First-principles data

H-covered Si(100)-p(2×1) with all dimers doubly occupied (one H per dimer Si), surface Si atom (bonded to 3 Si, and to Mo of the adsorbate; 0.1 Å above the adsorbate-free surface's top heavy atom) beside the adsorbed product of the step Si-H* + Mo(NtBu)2(NMe2)2 → Si-Mo(NtBu)2(NMe2)* + HNMe2, adsorbed at an areal density of 0.85/nm²
functional: r²SCAN+rVV10
remark: the product may have lower forms
Si-Si bond length (min): 2.37 Å
d$_{max}$(Si–Si): 2.42 Å
substrate–adsorbate bond distance d(Si–Mo): 2.62 Å

clean (001) face of TiSi$_2$ in the C54 structure, surface Si atom (bonded to 2 Si and 4 Ti, and to In of the adsorbate; level with the adsorbate-free surface's top heavy atom; one of 2 alike) beside reacted InMe3 (split into C2H6In (on Si and Ti) and CH3 (on Si)), adsorbed at an areal density of 0.64/nm²
functional: r²SCAN+rVV10
remark: the thin slab distorts; the surface is metastable, as it has a lower form; other products may be lower
Si-Si bond length (min): 2.53 Å
d$_{max}$(Si–Si): 2.54 Å
minimum Si–Ti bond length: 2.54 Å
longest Si-Ti bond distance: 2.95 Å
substrate–adsorbate bond distance d(Si–In): 2.63 Å